Simulation summary

When a MgBe2N2(10-11) slab [P-3m1, trigonal] (11.4 Å thin film) is calculated with r2SCAN+D3(BJ)-ATM, the ionization potential (IP) is 4.1 eV.